crystal; case; method; remark; incremental reaction energy per added molecule (3.49 → 5.23 nm⁻², negative if exothermic) [eV]
bare TiO2(110) in the rutile structure; ordered monolayer of the thiol C12H10S (R-SH → RS* + H*, R = biphenyl-4-yl, H* on a surface anion); rev-vdW-DF2; "not checked against measurements; sensitive to the slab's thickness; a small difference, which magnifies errors; at one density or more, not every molecule is bonded to the surface; at one density or more, protons moved, so the layer isn't quite the equation's product"; -0.5